Computed values

Compound  System  Theory  Remark  Result
clean Cu(100)  ordered monolayer of the carboxylic acid C11H5F17O2 (R-COOH → RCOO* + ½ H2, R = 1H,1H,2H,2H-perfluorodecyl), surface density 2.25 molecules per nm², 1 in each cell  rev-vdW-DF2  -  number of gauche defects in the chains 0 per cell; ⟨N_bonds⟩ (molecule–surface) 3 per molecule; average distance from the adsorbate's O to the surface Cu atoms it is bonded to 2.08 Å
clean Mo(110)  ordered monolayer of the carboxylic acid C13H26O2 (R-COOH → RCOO* + ½ H2, R = dodecyl), surface density 4.77 molecules per nm², 1 in each cell  rev-vdW-DF2  a carboxylate has bent over, and binds through its carbon too  number of gauche defects in the chains 0 per cell; ⟨N_bonds⟩ (molecule–surface) 6 per molecule; average distance from the adsorbate's O to the surface Mo atoms it is bonded to 2.17 Å; average distance from the adsorbate's C to the surface Mo atoms it is bonded to 2.45 Å
(-111) face of bare monoclinic HfO2  ordered monolayer of the thiol C10H5F17S (R-SH → RS* + H*, R = 1H,1H,2H,2H-perfluorodecyl, H* on a surface anion), surface density 3.44 molecules per nm², 3 in each cell  rev-vdW-DF2  protons moved, so the layer isn't quite the equation's product  number of gauche defects in the chains 0 per cell; ⟨N_bonds⟩ (molecule–surface) 1.67 per molecule; average distance from the adsorbate's S to the surface Hf atoms it is bonded to 2.78 Å
clean W(110)  ordered monolayer of the carboxylic acid C13H26O2 (R-COOH → RCOO* + ½ H2, R = dodecyl), surface density 4.04 molecules per nm², 2 in each cell  rev-vdW-DF2  -  number of gauche defects in the chains 0 per cell; ⟨N_bonds⟩ (molecule–surface) 2 per molecule; average distance from the adsorbate's O to the surface W atoms it is bonded to 2.10 Å
adsorbate-free α-Al2O3(0001)  ordered monolayer of the carboxylic acid C13H26O2 (R-COOH → RCOO* + H*, R = dodecyl, H* on a surface anion), surface density 3.41 molecules per nm², 2 in each cell  rev-vdW-DF2  -  number of gauche defects in the chains 0 per cell; ⟨N_bonds⟩ (molecule–surface) 1.5 per molecule; average distance from the adsorbate's O to the surface Al atoms it is bonded to 1.84 Å
clean Co(0001)  ordered monolayer of the alkyne C14H26 (R-C≡CH → RCC* + ½ H2, R = dodecyl), surface density 3.81 molecules per nm², 1 in each cell  rev-vdW-DF2  -  number of gauche defects in the chains 0 per cell; ⟨N_bonds⟩ (molecule–surface) 6 per molecule; average distance from the adsorbate's C to the surface Co atoms it is bonded to 2.02 Å